Within r2SCAN, Y diffusion by exchange with a vacancy in hexagonal AlCTa₂ (#194) (starting from Y on Al's site and a vacancy of Al, whose lowest pair has Y moved to Ta's site) is found to have a local magnetic moment on Y in the most stable configuration of 0 μ_B, a relaxation volume in the lowest-energy state of 11.2 Å3, a nearest yttrium-carbon separation in the lowest-energy state of 2.39 Å, a nearest yttrium-aluminum separation in the lowest-energy state of 2.85 Å and a nearest yttrium-tantalum separation in the lowest-energy state of 2.96 Å.